Task: estimate the HSE06 hybrid DFT result for Ga on Si's site next to N on O's site in α-quartz SiO2 (P3221) (charge -1, spin 1/2, about C1 symmetry, nucleus: O with 2 Si at 1.60 to 1.63 Å, 2.81 Å from the atom with the most spin).
Answer: smallest-magnitude principal value of the ¹⁷O hyperfine tensor -0.91 MHz, principal component of A(¹⁷O) with the second-largest magnitude 2.33 MHz, ¹⁷O HFC principal value A_ii (greatest in magnitude) 2.82 MHz and A_iso^core(¹⁷O) 0.78 MHz